Computed values

1. AlInPCl (R3m), cell parameters taken from AuAlPCl: PBE+D3(BJ) average distance from each atom to its closest neighbor 2.528 Å, mean bond length between the In site and its 3 nearest neighbours 2.797 Å